Simulation summary

crystal	space group	case	observed	method	remark	surface energy [J/m2]
O3-type NaCoO2	-	(11-20) facet, 5.9 Å slab	-	MACE-MPA-0 (machine-learned potential)	-	0.92
InGaAlP3	P3m1, trigonal	(11-20) facet, 4.0 Å slab	-	DFT-PBEsol	-	0.65
ScNbC2	R-3m, rhombohedral	(11-20) facet, 7.9 Å slab	-	DFT-PBEsol	-	3.25
zinc-blende ZnSe	F-43m, cubic	(110) facet, 12.2 Å slab	surface energy 0.6 J/m² ((110) face, fracture energy, fracture experiments)	PET-OMat-S (machine-learned potential)	-	0.31
PbSnTe2	P4/mmm	(110) surface, 6.4 Å film	-	DFT (r2SCAN)	-	0.14
Ga3AsN2	Cmc21, orthorhombic	(010) facet, 8.9 Å slab	-	WC	doubtful: it includes the strain energy of another functional's geometry	1.16
epsilon-TaN	P-62m, hexagonal	(10-10) facet, 16.5 Å slab	-	DFT-PBE	doubtful: it includes the strain energy of another functional's geometry	2.89
Hf2Al3	Fdd2, orthorhombic	(100) facet, 7.1 Å slab	-	DFT-PBEsol	-	1.95
Ge2N2O	Cmc21, orthorhombic	(010) facet, 8.8 Å slab	-	SevenNet-l3i5 (machine-learned potential)	-	1.58
face-centered cubic Ir	-	(001) facet, 9.6 Å slab	-	DFT (LDA)	doubtful: it includes the strain energy of another functional's geometry	3.88
ordered NbW0.5Mo0.5	Cmmm, orthorhombic	(010) facet, 4.5 Å slab	-	DFT-PBE	doubtful: it includes the strain energy of another functional's geometry	2.56
In2GaP3	Imm2, orthorhombic	(010) facet, 12.1 Å slab	-	DFT-PBEsol	-	0.72
pyrite-type NiS2	Pa-3	(110) surface, 3.9 Å film	-	PET-OMat-S (machine-learned potential)	-	0.52
ordered Mg0.5Cd0.5S	R3m, rhombohedral	(11-20) facet, 6.1 Å slab	-	DFT (r2SCAN)	-	0.59
ordered Ge0.5Si0.5O2	Cmmm, orthorhombic	(100) facet, 6.1 Å slab	-	TPSS	doubtful: it includes the strain energy of another functional's geometry	0.89
Li4NH	I41/a, tetragonal	(110) facet, 5.1 Å slab	-	RPBE	-	0.84
rock-salt MgO	-	(110) facet, 14.9 Å slab	MgO (Fm-3m): mean surface energy 1.2 J/m² (298 K)	DFT-PBEsol	-	2.32
VSn2	Fddd, orthorhombic	(010) facet, 7.1 Å slab	-	PET-OMat-S (machine-learned potential)	-	0.97
CoNiAl2	P21, monoclinic	(001) facet, 4.6 Å slab	-	DFT-PBEsol	-	2.08
B2 ScRu	Pm-3m, cubic	(110) facet, 11.2 Å slab	-	DFT-PBE	doubtful: it includes the strain energy of another functional's geometry	1.76
AuLiGa	F-43m, cubic	(110) facet, 6.4 Å slab	-	PET-MAD-S 1.6 (machine-learned potential)	-	0.63
Au	Fm-3m, cubic	(001) facet, 8.3 Å slab	Au (fcc, Fm-3m): mean surface energy 1.4 J/m²	DFT (r2SCAN)	doubtful: it includes the strain energy of another functional's geometry	1.06
CaAl2Si2-type BaCd2As2	P-3m1, trigonal	(10-11) facet, 10.6 Å slab	-	PET-OMat-S (machine-learned potential)	-	0.30
fluorite-type CoSi2	-	(111) facet, 9.2 Å slab	-	DFT-PBE	doubtful: it includes the strain energy of another functional's geometry	1.50
NbWO4	I-4m2, tetragonal	(100) facet, 6.0 Å slab	-	DFT-PBE	-	1.29
Fe2Ni3	R-3m, rhombohedral	(10-11) facet, 6.4 Å slab	-	EAM (force field)	-	1.86
zinc-blende CdTe	F-43m, cubic	(110) facet, 6.8 Å slab	-	DFT (LDA)	-	0.37
Cr	Im-3m	(111) surface, 7.3 Å film	Cr (bcc, Im-3m): mean surface energy 2.2 J/m²	WC	doubtful: it includes the strain energy of another functional's geometry	3.82
LaIrP	I41md, tetragonal	(110) facet, 8.7 Å slab	-	PET-OMat-S (machine-learned potential)	-	1.01
Au3AgIn	P3m1, trigonal	(11-20) facet, 9.2 Å slab	-	PET-MAD-S 1.6 (machine-learned potential)	-	0.74
CuNbO3	C2/m, monoclinic	(100) facet, 5.1 Å slab	-	AM05	-	0.28
InGaNAs	P3m1, trigonal	(11-20) facet, 5.7 Å slab	-	DFT-PBE	-	0.56